Relaxed structures from a DFT study of Br on Sb's site in GaAlSb2 (P-4m2)

They can include metastable forms and reference structures, such as a clean host or a free molecule. Learned potentials proposed many of the starting structures, and made any amorphous part.

A periodic cell (Al12BrGa12Sb23, charge +2), relaxed in r2SCAN+rVV10:
48
Lattice="-4.3383 -8.6766 -6.1288 4.3383 -8.6766 6.1288 -8.6766 4.3383 6.1288" pbc="T T T"
Al -6.537 -6.505 -2.972
Al -2.146 -6.508 -2.978
Sb -2.216 -13.026 -1.548
Sb -6.477 -8.694 -1.51
Sb -2.204 -8.705 -1.51
Sb -6.475 -4.316 -1.503
Sb -2.193 -4.307 -1.515
Ga -4.356 -12.988 0.017
Ga -4.341 -8.676 0.047
Ga -8.657 -4.366 0.015
Ga -4.332 -4.342 0.041
Sb -4.33 -10.846 1.543
Sb -8.666 -6.53 1.51
Sb -4.325 -6.509 1.541
Sb -0.007 -6.511 1.52
Sb -8.738 -2.175 1.497
Sb -4.379 -2.182 1.548
Sb 0.009 -10.783 1.571
Sb -0.027 -2.232 1.569
Br 0.005 -15.178 1.734
Al -6.532 -10.843 3.031
Al -10.823 -6.5 3.044
Al -2.18 -10.835 3.091
Al -6.508 -6.496 3.058
Al -2.16 -6.505 3.08
Al -6.568 -2.178 3.069
Al -2.217 -2.176 3.084
Sb -6.451 -13.004 4.572
Sb -6.445 -8.691 4.583
Sb -2.158 -8.67 4.615
Sb 2.107 -8.657 4.58
Sb -6.507 -4.343 4.596
Sb -2.163 -4.341 4.606
Sb -6.509 -0.001 4.58
Ga -8.665 -8.332 5.903
Ga -8.675 3.978 5.883
Ga -8.673 -4.307 6.096
Ga -4.336 -4.341 6.109
Ga -8.667 -0.031 6.102
Ga -4.348 0.007 6.099
Ga -4.31 -8.66 6.15
Ga -0.02 -8.709 6.163
Sb -4.289 -6.492 7.64
Sb 0.072 -6.503 7.62
Sb -4.332 -2.166 7.606
Al -6.482 -2.162 9.145
Al -6.449 -6.505 9.175
Al -2.113 -6.52 9.174

A periodic cell (Al12BrGa12Sb23), relaxed in r2SCAN+rVV10:
48
Lattice="-4.3383 -8.6766 -6.1288 4.3383 -8.6766 6.1288 -8.6766 4.3383 6.1288" pbc="T T T"
Br -4.336 -6.442 -3.55
Al -2.237 -10.788 -3.138
Al -6.687 -6.496 -2.715
Al -1.99 -6.471 -2.692
Sb -2.184 -13.03 -1.673
Sb -6.543 -8.754 -1.401
Sb -2.108 -8.764 -1.438
Sb -6.56 -4.238 -1.39
Sb -2.137 -4.199 -1.408
Ga -4.26 -13.022 -0.053
Ga -4.308 -8.667 0.031
Ga -8.768 -4.309 0.056
Ga -4.344 -4.313 0.071
Ga 0.037 -4.11 0.07
Sb 0.063 -11.262 1.379
Sb -0.043 -6.5 1.395
Sb -0.001 -1.737 1.398
Sb -4.216 -10.87 1.468
Sb -8.7 -6.503 1.524
Sb -4.327 -6.508 1.552
Sb -8.79 -2.13 1.55
Sb -4.366 -2.148 1.588
Al -6.382 -10.865 2.956
Al -2.03 -10.894 3.005
Al 2.06 -6.536 2.967
Al -2.102 -2.118 3.02
Al -6.524 -6.499 3.051
Al -2.124 -6.512 3.055
Al -6.584 -2.163 3.096
Sb -6.482 -13.001 4.517
Sb -6.46 -8.721 4.504
Sb 2.123 -8.708 4.474
Sb -2.109 -8.714 4.562
Sb -6.501 -4.355 4.606
Sb -2.095 -4.315 4.551
Sb -6.515 0.026 4.612
Ga -8.707 -12.291 5.81
Ga -8.674 -9.461 5.81
Ga -4.312 -8.693 6.06
Ga 0.043 -8.715 6.114
Ga -4.282 -4.323 6.073
Ga -8.623 -4.534 6.197
Ga -4.394 -0.047 6.203
Sb -4.264 -6.52 7.576
Sb 0.13 -6.517 7.621
Sb -4.335 -2.224 7.686
Al -6.487 -6.567 9.07
Al -2.095 -6.524 9.138

A periodic cell (Al12BrGa12Sb23, charge -2), relaxed in r2SCAN+rVV10 with forces of up to 0.13 eV/Å left:
48
Lattice="-4.3383 -8.6766 -6.1288 4.3383 -8.6766 6.1288 -8.6766 4.3383 6.1288" pbc="T T T"
Br -4.323 -6.464 -3.403
Al -2.257 -10.732 -3.122
Al -6.594 -6.489 -2.811
Sb -2.211 -13.043 -1.736
Sb -6.608 -8.714 -1.403
Sb -2.11 -8.744 -1.44
Sb -6.613 -4.27 -1.378
Sb -2.121 -4.246 -1.424
Ga -4.324 -8.661 0
Ga -4.34 -4.3 0.03
Ga -8.794 -4.265 0.093
Ga -0.041 -9.111 0.185
Ga -0.066 -3.88 0.199
Sb -0.044 -6.516 1.167
Sb 0.052 -11.502 1.418
Sb -4.24 -10.879 1.437
Sb -0.016 -1.501 1.436
Sb -8.744 -6.502 1.515
Sb -4.347 -6.497 1.537
Sb -8.904 -2.091 1.581
Sb -4.392 -2.139 1.576
Al -6.411 -10.869 2.928
Al 1.996 -6.55 2.867
Al -2.061 -6.506 2.941
Al -2.056 -10.963 2.999
Al -6.555 -6.497 3.04
Al -2.129 -2.046 3.001
Al -6.665 -2.141 3.058
Al -9.375 -2.152 4.339
Sb 2.124 -8.713 4.405
Sb -6.513 -12.98 4.52
Sb -6.496 -8.734 4.495
Sb -2.087 -8.708 4.476
Sb -2.113 -4.307 4.467
Sb -6.62 -4.351 4.594
Sb -6.637 0.048 4.621
Ga -8.74 -12.216 5.829
Ga -8.716 -9.504 5.847
Ga -4.283 -8.741 6.009
Ga 0.046 -4.36 6.029
Ga -4.336 -4.33 5.986
Ga 0.049 -8.723 6.073
Ga -4.473 -0.037 6.171
Sb -4.267 -6.528 7.51
Sb 0.113 -6.521 7.603
Sb -4.358 -2.237 7.633
Al -6.467 -6.65 9.059
Al -2.125 -6.514 9.13

A periodic cell (Al12BrGa12Sb23, charge -4), relaxed in r2SCAN+rVV10 with forces of up to 0.12 eV/Å left:
48
Lattice="-4.3383 -8.6766 -6.1288 4.3383 -8.6766 6.1288 -8.6766 4.3383 6.1288" pbc="T T T"
Br -4.308 -6.457 -3.249
Al -2.243 -10.888 -3.058
Al -6.615 -6.494 -2.831
Sb -2.042 -13.103 -1.633
Sb -2.113 -8.782 -1.483
Sb -2.111 -4.248 -1.502
Sb -6.61 -8.739 -1.44
Sb -6.632 -4.257 -1.416
Ga -4.216 -13.017 -0.139
Ga -0.108 -16.628 0.013
Ga -4.32 -8.677 -0.027
Ga -8.853 -4.263 0.008
Ga -4.324 -4.256 -0.034
Ga -0.053 -3.941 0.126
Ga -0.043 -9.004 0.171
Sb 0.003 -6.469 1.212
Sb -0.004 -11.323 1.409
Sb -4.308 -6.455 1.444
Sb -4.289 -10.878 1.456
Sb -8.75 -6.475 1.498
Sb -8.946 -2.065 1.472
Sb -0.023 -1.734 1.542
Sb -4.455 -2.126 1.567
Al 2.034 -6.567 2.934
Al -2.064 -6.493 2.926
Al -6.454 -10.854 2.975
Al -2.089 -10.898 2.995
Al -6.498 -6.475 2.952
Al -2.191 -2.138 3.012
Al -6.773 -2.137 3.077
Al -9.39 -2.178 4.235
Sb 2.189 -8.763 4.403
Sb -6.518 -8.646 4.424
Sb -6.609 -13.007 4.506
Sb -2.113 -8.676 4.477
Sb -2.129 -4.34 4.517
Sb -6.6 -4.364 4.57
Sb -6.599 0.088 4.577
Ga -4.338 -8.673 5.936
Ga 0.085 -8.739 6.001
Ga -4.346 -4.357 6.03
Ga -8.513 -9.526 6.181
Ga -4.458 -0.019 6.16
Sb -4.29 -6.538 7.549
Sb 0.15 -6.535 7.534
Sb -4.366 -2.224 7.625
Al -6.54 -6.588 9.042
Al -2.068 -6.469 9.088

A periodic cell (Al12BrGa12Sb23, charge -3, atomic moments summing to 0.5 μB), relaxed in r2SCAN+rVV10 with forces of up to 0.14 eV/Å left:
48
Lattice="-4.3383 -8.6766 -6.1288 4.3383 -8.6766 6.1288 -8.6766 4.3383 6.1288" pbc="T T T"
Br -4.302 -6.459 -3.36
Al -2.274 -10.771 -3.121
Al -6.584 -6.487 -2.829
Sb -2.176 -13.041 -1.736
Sb -2.116 -8.756 -1.456
Sb -6.606 -8.719 -1.425
Sb -6.608 -4.265 -1.394
Sb -2.107 -4.238 -1.447
Ga -4.326 -8.669 -0.009
Ga -4.324 -4.292 0.009
Ga -8.805 -4.265 0.058
Ga -0.053 -9.081 0.189
Ga -0.061 -3.908 0.196
Sb -0.032 -6.508 1.173
Sb 0.03 -11.432 1.419
Sb -4.26 -10.878 1.451
Sb -8.746 -6.492 1.509
Sb -4.334 -6.487 1.51
Sb -0.034 -1.582 1.458
Sb -8.902 -2.086 1.553
Sb -4.405 -2.131 1.563
Al 2.002 -6.551 2.882
Al -2.059 -6.504 2.94
Al -6.426 -10.87 2.961
Al -2.065 -10.93 3.003
Al -6.536 -6.499 3.019
Al -2.148 -2.083 3.005
Al -6.682 -2.148 3.062
Al -9.382 -2.159 4.316
Sb 2.155 -8.728 4.388
Sb -6.54 -13.008 4.516
Sb -6.516 -8.707 4.485
Sb -2.104 -8.694 4.487
Sb -2.126 -4.32 4.488
Sb -6.616 -4.359 4.593
Sb -6.622 0.054 4.607
Ga -8.758 -12.239 5.954
Ga -8.706 -9.504 5.96
Ga -4.315 -8.715 5.993
Ga 0.075 -8.724 6.031
Ga -4.342 -4.344 6.011
Ga 0.073 -4.345 6.006
Ga -4.462 -0.031 6.166
Sb -4.272 -6.535 7.536
Sb 0.143 -6.526 7.566
Sb -4.358 -2.231 7.635
Al -6.499 -6.621 9.055
Al -2.083 -6.507 9.114

A periodic cell (Al12BrGa12Sb23, charge -1, atomic moments summing to 0.5 μB), relaxed in r2SCAN+rVV10:
48
Lattice="-4.3383 -8.6766 -6.1288 4.3383 -8.6766 6.1288 -8.6766 4.3383 6.1288" pbc="T T T"
Br -4.338 -6.35 -3.425
Al -2.253 -10.82 -3.131
Al -6.718 -6.496 -2.725
Al -1.962 -6.471 -2.687
Sb -2.133 -13.021 -1.658
Sb -6.548 -8.761 -1.423
Sb -2.105 -8.771 -1.444
Sb -6.581 -4.232 -1.4
Sb -2.097 -4.188 -1.418
Ga -4.234 -13.012 -0.08
Ga -4.313 -8.673 0.02
Ga -8.799 -4.321 0.027
Ga -4.329 -4.299 0.025
Ga 0.05 -8.862 0.086
Ga 0.051 -4.155 0.103
Sb 0.051 -11.208 1.396
Sb -0.017 -6.522 1.433
Sb -0.011 -1.82 1.412
Sb -4.248 -10.872 1.476
Sb -8.706 -6.501 1.524
Sb -4.316 -6.488 1.511
Sb -8.799 -2.132 1.524
Sb -4.37 -2.149 1.571
Al -6.405 -10.865 2.988
Al -2.053 -10.877 3.002
Al -6.502 -6.494 3.026
Al -2.131 -6.515 3.05
Al 2.085 -6.544 3.01
Al -2.114 -2.151 3.019
Al -6.59 -2.163 3.081
Sb -6.532 -13.017 4.523
Sb -6.484 -8.689 4.492
Sb 2.189 -8.714 4.506
Sb -2.119 -8.71 4.567
Sb -6.508 -4.354 4.6
Sb -2.106 -4.327 4.564
Sb -6.516 0.026 4.602
Ga -8.694 -12.297 6.027
Ga -8.652 -9.427 5.959
Ga -4.339 -8.673 6.038
Ga 0.07 -8.719 6.08
Ga -4.293 -4.333 6.083
Ga -4.393 -0.045 6.197
Sb -4.275 -6.524 7.587
Sb 0.129 -6.521 7.591
Sb -4.338 -2.22 7.682
Al -6.503 -6.528 9.084
Al -2.082 -6.509 9.132

A periodic cell (Al12BrGa12Sb23, charge +1, atomic moments summing to 0.5 μB), relaxed in r2SCAN+rVV10 with forces of up to 0.13 eV/Å left:
48
Lattice="-4.3383 -8.6766 -6.1288 4.3383 -8.6766 6.1288 -8.6766 4.3383 6.1288" pbc="T T T"
Al -6.553 -6.469 -2.934
Al -2.118 -6.485 -2.931
Sb -2.213 -13.056 -1.58
Sb -6.47 -8.699 -1.53
Sb -2.19 -8.725 -1.533
Sb -6.498 -4.293 -1.464
Sb -2.163 -4.302 -1.479
Ga -4.335 -13.002 0.01
Ga -4.329 -8.679 0.026
Ga -8.701 -4.356 0.005
Ga -4.327 -4.335 0.053
Sb -4.323 -10.848 1.528
Sb 0.015 -10.827 1.548
Sb -8.668 -6.531 1.502
Sb -4.318 -6.518 1.538
Sb -0.005 -6.534 1.504
Sb -8.745 -2.177 1.51
Sb -4.358 -2.166 1.545
Sb -0.005 -2.196 1.493
Br 0.004 -14.896 1.907
Al -6.508 -10.895 3.042
Al -10.85 -6.526 3.014
Al -6.505 -6.52 3.049
Al -2.16 -2.184 3.049
Al -2.17 -10.842 3.079
Al -2.15 -6.517 3.078
Al -6.553 -2.189 3.064
Sb -6.481 -13.062 4.558
Sb -6.454 -8.718 4.575
Sb -2.148 -8.683 4.615
Sb 2.179 -8.721 4.554
Sb -6.499 -4.364 4.59
Sb -2.15 -4.34 4.597
Sb -6.507 -0.015 4.578
Ga -8.683 -8.36 5.89
Ga -4.312 -8.673 6.142
Ga 0.044 -8.715 6.107
Ga -8.67 -4.335 6.102
Ga -4.323 -4.344 6.111
Ga -8.65 -0.024 6.136
Ga -4.339 -0.012 6.097
Ga -8.655 4.269 6.064
Sb -4.282 -6.507 7.631
Sb 0.099 -6.53 7.604
Sb -4.324 -2.175 7.62
Al -6.497 -2.226 9.148
Al -6.45 -6.536 9.161
Al -2.089 -6.54 9.156

A periodic cell (Al12BrGa12Sb23), relaxed in r2SCAN+rVV10 with forces of up to 0.18 eV/Å left:
48
Lattice="-4.3383 -8.6766 -6.1288 4.3383 -8.6766 6.1288 -8.6766 4.3383 6.1288" pbc="T T T"
Br -4.824 -7.172 -4.37
Al -2.167 -10.847 -2.944
Al -6.805 -6.607 -2.914
Sb -2.266 -8.44 -1.744
Sb -6.508 -4.344 -1.567
Sb -2.239 -4.242 -1.569
Sb -6.604 -8.75 -1.421
Sb -1.897 -12.974 -1.312
Ga -4.244 -12.971 -0.089
Ga -0.105 -8.61 -0.139
Ga -4.318 -8.638 -0.048
Ga -8.679 -4.366 -0.005
Ga -0.062 -4.39 -0.036
Ga -4.362 -4.341 0.001
Sb -0.032 -10.781 1.439
Sb -4.343 -10.822 1.477
Sb -8.729 -6.507 1.541
Sb -4.36 -6.5 1.516
Sb -0.007 -6.525 1.504
Sb -8.692 -2.156 1.453
Sb -4.392 -2.168 1.513
Sb -0.013 -2.296 1.599
Al -11.042 -1.801 2.688
Al -6.519 -10.798 3.025
Al -2.17 -10.842 3.014
Al 2.085 -10.713 3.041
Al -6.537 -6.469 3.049
Al -2.176 -6.478 3.035
Al 2.136 -6.336 3.132
Al -2.24 -2.178 3.075
Al -6.559 -2.143 3.06
Sb -2.117 -8.664 4.539
Sb -6.513 -12.972 4.588
Sb -6.474 -8.646 4.563
Sb 2.102 -8.581 4.598
Sb -6.527 -4.308 4.584
Sb -2.165 -4.339 4.609
Sb -6.55 0.026 4.594
Ga -8.735 3.941 5.942
Ga -4.276 -8.683 6.026
Ga -4.353 -4.35 6.129
Ga -0.031 -8.673 6.156
Ga -4.433 -0.036 6.209
Ga -7.761 -8.863 6.91
Sb -4.405 -6.532 7.623
Sb -0.095 -6.463 7.605
Sb -4.4 -2.21 7.691
Al -2.245 -6.485 9.175

A periodic cell (Al12BrGa12Sb23), relaxed in r2SCAN+rVV10 with forces of up to 0.16 eV/Å left:
48
Lattice="-4.3383 -8.6766 -6.1288 4.3383 -8.6766 6.1288 -8.6766 4.3383 6.1288" pbc="T T T"
Al -2.231 -10.842 -3.132
Al -6.545 -6.481 -2.999
Al -2.181 -6.471 -2.978
Sb -2.258 -13.025 -1.604
Sb -2.227 -8.698 -1.552
Sb -6.524 -8.681 -1.531
Sb -6.49 -4.299 -1.51
Sb -2.196 -4.306 -1.48
Ga -0.047 -8.752 -0.013
Ga -4.366 -8.659 0.009
Ga -8.708 -4.328 -0.042
Ga -0.04 -4.431 0.117
Ga -4.349 -4.321 0.056
Sb -4.325 -10.828 1.504
Sb -0.053 -6.634 1.541
Sb -8.717 -6.49 1.488
Sb -4.37 -6.508 1.545
Sb -8.77 -2.156 1.504
Sb -0.077 -2.178 1.526
Sb 0.053 -10.868 1.6
Sb -4.415 -2.146 1.555
Br -0.027 -15.12 1.751
Al -6.514 -10.826 3.014
Al 2.137 -6.566 3.04
Al -2.175 -10.821 3.066
Al -6.568 -6.467 3.054
Al -2.205 -6.522 3.096
Al -2.215 -2.179 3.061
Al -6.604 -2.112 3.088
Sb -6.509 -8.664 4.577
Sb -2.222 -8.679 4.635
Sb -6.555 -4.307 4.595
Sb -2.203 -4.332 4.598
Sb -6.582 0.071 4.609
Sb -6.56 -12.859 4.663
Sb 2.174 -8.562 4.743
Ga -8.663 2.799 5.031
Ga -8.744 -8.436 5.952
Ga -0.038 -8.677 6.132
Ga -4.37 -4.34 6.107
Ga -0.036 -4.325 6.128
Ga -4.397 0.009 6.105
Ga -4.377 -8.627 6.165
Sb 0.027 -6.498 7.642
Sb -4.364 -2.163 7.623
Sb -4.306 -6.455 7.67
Al -6.416 -6.391 9.315
Al -2.134 -6.365 9.255

A periodic cell (Al12BrGa12Sb23, charge -1, atomic moments summing to 0.5 μB), relaxed in r2SCAN+rVV10:
48
Lattice="-4.3383 -8.6766 -6.1288 4.3383 -8.6766 6.1288 -8.6766 4.3383 6.1288" pbc="T T T"
Br -4.349 -6.211 -3.371
Al -2.254 -10.841 -3.126
Al -6.746 -6.513 -2.747
Al -1.977 -6.484 -2.698
Sb -2.146 -13.04 -1.651
Sb -2.12 -8.782 -1.454
Sb -6.55 -8.774 -1.449
Sb -6.606 -4.252 -1.4
Sb -2.087 -4.203 -1.405
Ga -0.035 -16.626 -0.049
Ga -4.326 -8.689 0.009
Ga -8.822 -4.318 0.023
Ga -4.34 -4.309 0.014
Ga 0.04 -8.861 0.074
Ga 0.055 -4.168 0.121
Sb 0.043 -11.199 1.405
Sb -0.015 -6.54 1.44
Sb -0.013 -1.831 1.422
Sb -4.269 -10.888 1.467
Sb -8.718 -6.507 1.511
Sb -4.33 -6.501 1.496
Sb -8.816 -2.134 1.519
Sb -4.39 -2.159 1.559
Al -6.425 -10.882 2.986
Al -2.078 -10.898 2.998
Al 2.09 -6.564 3.015
Al -6.515 -6.504 3.014
Al -2.145 -6.535 3.034
Al -2.131 -2.171 3.003
Al -6.606 -2.168 3.072
Sb -6.568 -13.023 4.535
Sb -6.497 -8.699 4.482
Sb 2.191 -8.725 4.522
Sb -2.129 -4.347 4.547
Sb -2.136 -8.724 4.556
Sb -6.52 -4.361 4.586
Sb -6.528 0.017 4.599
Ga -8.659 -9.387 5.975
Ga -4.354 -8.679 6.031
Ga 0.076 -4.349 6.037
Ga 0.052 -8.732 6.067
Ga -4.308 -4.34 6.074
Ga -4.395 -0.047 6.177
Sb -4.291 -6.531 7.581
Sb 0.096 -6.532 7.579
Sb -4.347 -2.223 7.666
Al -6.505 -6.541 9.097
Al -2.107 -6.512 9.135

A periodic cell (Al12BrGa12Sb23, charge -1, atomic moments summing to 0.5 μB), relaxed in r2SCAN+rVV10 with forces of up to 0.12 eV/Å left:
48
Lattice="-4.3383 -8.6766 -6.1288 4.3383 -8.6766 6.1288 -8.6766 4.3383 6.1288" pbc="T T T"
Al -2.148 -11.008 -3.029
Al -6.527 -6.474 -2.927
Al -2.137 -6.531 -2.916
Sb -2.15 -13.193 -1.48
Sb -2.157 -8.779 -1.525
Sb -6.47 -8.717 -1.534
Sb -6.501 -4.284 -1.465
Sb -2.146 -4.305 -1.512
Ga -4.307 -8.677 0.015
Ga -8.717 -4.379 -0.011
Ga -4.305 -4.349 0.032
Ga -0.006 -8.651 0.087
Sb -4.301 -10.875 1.489
Sb 0.001 -10.924 1.493
Sb -8.673 -6.553 1.5
Sb -4.362 -6.514 1.543
Sb -0.027 -6.439 1.504
Sb -8.753 -2.198 1.513
Sb -4.351 -2.173 1.532
Sb 0.042 -2.099 1.499
Br 0.009 -14.85 1.988
Al -6.465 -10.908 3.013
Al -2.134 -10.84 3.048
Al -2.136 -2.191 3.022
Al -6.542 -6.643 3.128
Al -2.176 -6.509 3.061
Al -6.556 -2.238 3.065
Sb -6.481 -13.093 4.516
Sb 2.191 -8.742 4.516
Sb -6.497 -8.847 4.642
Sb -2.137 -8.685 4.597
Sb -6.546 -4.397 4.609
Sb -2.179 -4.344 4.588
Sb -6.515 -0.051 4.574
Ga -8.675 -7.227 4.997
Ga -8.654 -12.944 6.072
Ga -4.32 -8.706 6.092
Ga 0.065 -8.716 6.08
Ga -4.356 -4.351 6.105
Ga 0.012 -4.356 6.086
Ga -4.337 -0.024 6.093
Ga -8.66 0.074 6.141
Sb -4.291 -6.542 7.61
Sb 0.107 -6.543 7.608
Sb -4.332 -2.192 7.63
Al -2.093 -6.586 9.139
Al -6.496 -6.547 9.108
Al -6.533 -2.22 9.143

A periodic cell (Al12BrGa12Sb23), relaxed in r2SCAN+rVV10:
48
Lattice="-4.3383 -8.6766 -6.1288 4.3383 -8.6766 6.1288 -8.6766 4.3383 6.1288" pbc="T T T"
Br -4.336 -5.869 -3.745
Al -6.619 -6.474 -2.845
Al -2.072 -6.481 -2.809
Sb -2.228 -13.105 -1.638
Sb -2.171 -8.77 -1.513
Sb -6.484 -8.739 -1.517
Sb -6.572 -4.28 -1.392
Sb -2.105 -4.27 -1.401
Ga 0.016 -16.776 0.039
Ga -4.327 -8.701 0.021
Ga -8.811 -4.357 -0.005
Ga -4.335 -4.328 0.052
Sb 0.017 -1.923 1.41
Sb -4.303 -10.89 1.494
Sb 0.027 -10.881 1.502
Sb -8.695 -6.547 1.491
Sb -4.324 -6.535 1.527
Sb -0.004 -6.482 1.469
Sb -8.798 -2.19 1.52
Sb -4.359 -2.169 1.559
Al -6.478 -10.994 3.011
Al -6.524 -6.561 3.026
Al -10.896 -6.54 2.987
Al -2.1 -2.186 2.999
Al -2.152 -10.893 3.056
Al -2.141 -6.547 3.055
Al -6.578 -2.219 3.052
Sb -6.562 -13.143 4.532
Sb -6.455 -8.784 4.521
Sb 2.241 -8.797 4.525
Sb -2.134 -8.724 4.584
Sb -6.498 -4.402 4.574
Sb -2.133 -4.356 4.552
Sb -6.513 -0.043 4.572
Ga -8.691 -8.467 5.837
Ga 0.094 -8.768 6.038
Ga -4.317 -8.711 6.1
Ga -4.304 -4.366 6.081
Ga 0.015 -4.376 6.109
Ga -8.658 -4.335 6.109
Ga -4.352 -0.046 6.103
Ga -8.603 0.139 6.209
Sb 0.138 -6.584 7.568
Sb -4.266 -6.549 7.591
Sb -4.332 -2.216 7.619
Al -6.446 -6.583 9.126
Al -2.054 -6.586 9.112
Al -6.53 -2.314 9.133

A periodic cell (Al24BrGa24Sb47, charge +2), relaxed in r2SCAN+rVV10:
96
Lattice="8.6766 0 -12.2576 4.3383 13.0149 -6.1288 8.6766 4.3383 12.2576" pbc="T T T"
Sb 10.851 8.672 -13.774
Sb 10.869 12.989 -13.771
Sb 15.155 12.993 -13.762
Ga 13.019 8.685 -12.25
Ga 13.01 13.012 -12.214
Sb 13.045 6.519 -10.726
Sb 8.685 6.572 -10.684
Sb 13.014 10.838 -10.719
Sb 8.691 10.863 -10.738
Sb 17.345 15.187 -10.741
Br 8.681 2.17 -10.519
Al 10.888 6.521 -9.187
Al 10.847 10.845 -9.182
Al 15.188 10.849 -9.189
Al 15.191 15.182 -9.178
Al 6.474 2.169 -9.102
Al 10.876 2.17 -9.098
Sb 15.192 8.68 -7.653
Sb 6.564 13.023 -7.673
Sb 6.531 4.365 -7.643
Sb 10.817 4.364 -7.637
Sb 6.515 8.68 -7.645
Sb 10.847 8.68 -7.642
Sb 10.848 13.013 -7.644
Sb 15.183 13.012 -7.646
Ga 8.672 4.341 -6.087
Ga 13.024 4.332 -6.138
Ga 8.682 8.661 -6.122
Ga 13.026 8.672 -6.134
Ga 8.704 12.989 -6.1
Ga 13.018 13.013 -6.123
Ga 17.348 13.009 -6.133
Sb 4.348 2.169 -4.604
Sb 8.678 2.17 -4.584
Sb 4.356 6.487 -4.609
Sb 8.679 6.51 -4.584
Sb 13.004 6.502 -4.615
Sb 4.336 10.778 -4.553
Sb 8.69 10.825 -4.597
Sb 13.013 10.838 -4.614
Sb 17.361 10.841 -4.615
Sb 12.975 15.179 -4.605
Sb 17.326 15.168 -4.602
Al 10.853 6.506 -3.052
Al 15.197 6.504 -3.112
Al 6.537 10.833 -3.053
Al 10.86 10.838 -3.056
Al 15.187 10.861 -3.09
Al 15.15 15.183 -3.069
Al 19.482 15.17 -3.063
Al 6.506 2.167 -3.049
Al 6.51 6.508 -3.049
Sb 15.129 8.663 -1.552
Sb 2.227 4.328 -1.548
Sb 6.514 4.336 -1.517
Sb 10.841 4.338 -1.516
Sb 15.129 4.349 -1.549
Sb 6.508 8.674 -1.509
Sb 10.843 8.673 -1.516
Sb 10.84 13.012 -1.527
Sb 15.175 13.014 -1.533
Ga 17.352 9.049 -0.246
Ga 8.677 4.335 0.012
Ga 12.988 4.316 0.02
Ga 4.369 4.358 0.023
Ga 8.679 8.674 0.01
Ga 12.99 8.7 0.021
Ga 8.682 13.02 -0.003
Ga 13.009 13.024 -0.011
Ga 17.343 13.054 -0.025
Sb 4.279 2.167 1.51
Sb 8.713 6.505 1.524
Sb 13.076 6.508 1.506
Sb 8.668 10.85 1.514
Sb 13.003 10.865 1.52
Sb 13.018 15.189 1.511
Al 10.848 15.165 3.041
Al 15.187 15.165 3.042
Al 6.465 2.166 3.069
Al 6.544 6.513 3.069
Al 10.889 6.508 3.062
Al 10.834 10.852 3.057
Al 15.157 10.86 3.063
Sb 6.505 4.338 4.594
Sb 10.852 4.338 4.593
Sb 10.853 8.68 4.59
Sb 10.838 13.015 4.603
Ga 13.013 16.981 5.888
Ga 8.679 4.331 6.106
Ga 13.007 4.352 6.119
Ga 8.685 8.683 6.112
Ga 13.005 8.662 6.119
Ga 13.008 12.975 6.109
Sb 8.677 6.505 7.618
Al 10.828 6.505 9.152
Al 10.851 10.864 9.171

A periodic cell (Al24BrGa24Sb47), relaxed in r2SCAN+rVV10:
96
Lattice="8.6766 0 -12.2576 4.3383 13.0149 -6.1288 8.6766 4.3383 12.2576" pbc="T T T"
Al 10.923 10.865 -15.39
Sb 10.844 8.713 -13.779
Sb 10.826 12.913 -13.685
Sb 15.226 12.93 -13.662
Ga 13.011 8.679 -12.251
Ga 8.687 8.489 -12.221
Ga 8.646 12.927 -12.211
Ga 13.02 13.011 -12.188
Sb 8.689 6.122 -10.902
Sb 13.011 6.513 -10.72
Sb 8.652 10.731 -10.719
Sb 13.009 10.831 -10.691
Sb 17.37 15.191 -10.715
Br 8.664 2.196 -9.705
Al 6.608 6.5 -9.265
Al 10.77 6.482 -9.27
Al 10.815 10.848 -9.18
Al 15.191 10.846 -9.169
Al 11.008 2.17 -8.857
Al 6.328 2.178 -8.839
Sb 10.798 8.65 -7.695
Sb 6.504 8.651 -7.653
Sb 6.546 13.035 -7.722
Sb 10.872 4.432 -7.558
Sb 6.475 4.459 -7.553
Sb 15.182 8.671 -7.645
Sb 10.826 13.025 -7.637
Sb 15.185 13.021 -7.635
Ga 12.972 8.685 -6.184
Ga 4.308 4.445 -6.058
Ga 8.672 4.367 -6.067
Ga 13.055 4.357 -6.092
Ga 8.663 8.681 -6.127
Ga 4.355 8.873 -6.082
Ga 8.648 13.005 -6.122
Ga 13.005 13.017 -6.122
Ga 17.365 13.025 -6.13
Sb 4.344 11.241 -4.761
Sb 4.399 2.173 -4.674
Sb 8.694 2.185 -4.569
Sb 8.648 6.537 -4.557
Sb 12.962 6.542 -4.643
Sb 4.312 6.641 -4.562
Sb 8.653 10.843 -4.593
Sb 12.998 10.832 -4.622
Sb 17.354 10.847 -4.617
Sb 12.986 15.179 -4.585
Sb 17.362 15.182 -4.59
Al 2.261 2.165 -3.153
Al 6.507 2.178 -3.051
Al 15.105 6.52 -3.14
Al 10.837 10.841 -3.066
Al 15.183 10.845 -3.089
Al 6.427 10.888 -3.122
Al 15.18 15.17 -3.055
Al 10.869 2.181 -3.037
Al 6.476 6.531 -3.018
Al 10.834 6.518 -3.044
Al 19.494 10.879 -3.039
Sb 2.214 4.308 -1.589
Sb 15.142 4.369 -1.591
Sb 15.159 8.654 -1.577
Sb 6.499 4.34 -1.495
Sb 10.852 4.354 -1.496
Sb 6.494 8.731 -1.526
Sb 10.856 8.683 -1.501
Sb 10.851 13.006 -1.518
Sb 15.208 12.991 -1.523
Ga 17.353 5.09 -0.29
Ga 17.366 7.861 -0.306
Ga 4.318 4.349 0.014
Ga 8.678 4.34 0.024
Ga 13.036 4.328 0.007
Ga 8.676 8.703 0.003
Ga 13.042 8.694 0.006
Ga 13.035 13.005 -0.014
Ga 8.734 12.986 0.071
Sb 4.241 2.168 1.535
Sb 8.711 6.524 1.53
Sb 13.117 6.511 1.53
Sb 13.049 10.853 1.535
Sb 13.024 15.178 1.503
Sb 8.713 10.832 1.586
Al 6.453 2.163 3.07
Al 6.523 6.512 3.059
Al 10.909 6.514 3.063
Al 10.897 10.847 3.105
Al 10.874 15.174 3.062
Al 15.168 15.151 3.074
Sb 6.511 4.341 4.601
Sb 10.856 4.336 4.6
Sb 10.861 8.672 4.628
Sb 10.874 13.032 4.63
Ga 8.685 4.343 6.121
Ga 8.676 8.663 6.135
Sb 8.679 6.5 7.662
